First-principles data

r2SCAN meta-GGA predicts that Ag₃F₈ [P2₁/c] has a density ρ of 5.29 g/cm³, a ΔE vs. competing phases of -5 meV/atom and a cohesive energy (E_coh) of 2.65 eV per atom.

r2SCAN+U predicts that Co₂TcO₄ [Imm2] has a density ρ of 6.05 g/cm³.

GGA-PBE predicts that Cs₂NaRuO₄ [P1̄] has a density ρ of 4.52 g/cm³, a ΔE vs. competing phases of 19 meV/atom and a cohesive energy (E_coh) of 3.99 eV per atom.

GGA-PBE predicts that MgRhBe [Pnma] has a density ρ of 5.50 g/cm³, a cohesive energy (E_coh) of 4.05 eV per atom and a N(EF) of 0.35 per eV per atom.